Within r2SCAN ΔSCF, Be_Zr in monoclinic ZrO2 (charge 0, atom: Zr with 7 O at 2.04 to 2.29 Å and 1 Be at 2.79 Å, 2.8 Å from the defect) (remark: such values missed their lab check, which had only other elements; metastable, as the same atoms form a lower defect) is found to have a Zr 3d core-level shift relative to the perfect crystal of -0.04 eV, an initial-state term of ΔE_B(Zr 3d) (defective minus perfect crystal) of -0.06 eV and a core-hole screening component of the zirconium 3d XPS chemical shift vs. the defect-free crystal of 0.02 eV.